First-principles data

compound & system & functional & remark & harmonic wavenumber (intensity-weighted mean) [cm-1] \\
\hline
bare low-quartz SiO$_{2}$(0001) closed by Si-O-Si bridges & band of the umbrella of CH3 bonded to N (mixed with the antisymmetric deformation of CH3 bonded to N; 2 modes per cell) at the reacting site after the step SiMe3(NMe2) → SiMe3* + NMe2*, 1.4 nm² cell & rev-vdW-DF2 & such values missed their lab check in r2SCAN+rVV10; the product may have lower forms & 1418 \\